Simulation summary

ZrTiSe2H2Br2 (space group R3m), (0001) in-plane biaxial strain of -2.25%, no out-of-plane cell relaxation | evGW0@PBEsol | calculated direct band gap 2.991 eV
W3Se2Te4 (space group P-6m2), (0001) biaxial strain, ε = +1% | N12-SX | calculated VBM–CBM gap 0.55 eV
Ni4Zn3 (space group I4/mmm) | hybrid DFT (HSE06) | average DOS within approximately ±0.2 eV of the Fermi level 0.495 states/eV per atom
alpha-Li3N, (0001) in-plane biaxial strain of +2%, no out-of-plane cell relaxation | r2SCAN+D4 | lowest zone-center optical phonon frequency (negative if imaginary) 60.43 cm-1 | average electronic part of the relative permittivity 5.124 | orientationally averaged refractive index in the long-wavelength limit 2.264 [expt.: unstrained Li3N (P6/mmm): refractive index 2.12 (at 589 nm, only one index listed)]